Computed values

When La<sub>2</sub>Pd<sub>3</sub>InGe<sub>4</sub> in P-4m2 is calculated with r2SCAN, the reflectivity at 450 nm is 49 %, the reflectivity at 550 nm is 52 %, the reflectivity at 633 nm is 48 % and the reflectivity at 650 nm is 47 %.